When MoTaW2 (Immm) is calculated with HSEsol, the calculated band gap is 0.0 eV.